First-principles data

crystal  space group  theory  remark  net spin moment [μB per atom]
MgNiTi3O8  R-3m  r2SCAN+U  -  0.0
C4 Hf2 Nb1 W1  P6₃/mmc, #194  DFT (r2SCAN)  -  0.0
CoHfH<sub>2</sub>  Cmcm  DFT (r2SCAN)  -  0.0
Zn<sub>9</sub>O<sub>9</sub>HF  Cm  HSE06+D3  -  0.0
CsRbAl6O4N4  C222  r2SCAN+rVV10  -  0.0
Be<sub>24</sub>C<sub>9</sub>N<sub>4</sub>  I4/m  DFT (r2SCAN)  -  0.0
ordered K<sub>0.25</sub>Li<sub>0.75</sub>MgVSi<sub>4</sub>O<sub>12</sub>  P-1  DFT (r2SCAN)  -  0.0
Ti<sub>2</sub>Pm<sub>2</sub>O<sub>7</sub>  P2<sub>1</sub>  DFT (r2SCAN)  4f moments left out  0.0
Ga<sub>8</sub>Pt<sub>5</sub>Cs  P4/mbm  DFT (r2SCAN)  -  0.0
K3SbTe3  R3m  HSE06+D3  -  0.0
B9C2N9  Pm  r2SCAN+rVV10  -  0.0
NbCsTeO<sub>6</sub>  Imma  DFT-PBEsol  -  0.0
W<sub>11</sub>TaGaSe<sub>6</sub>S<sub>18</sub>  P6<sub>3</sub>/mcm  r2SCAN+rVV10  -  0.0
W<sub>2</sub>Pb<sub>3</sub>Te<sub>7</sub>  P1  r2SCAN+rVV10  -  0.0
Ag<sub>4</sub>In<sub>4</sub>TeO<sub>32</sub>S<sub>7</sub>  Cm  hybrid DFT (HSE06)  -  0.0
NaAu3Zr2O6  C2/m  DFT (r2SCAN)  -  0.0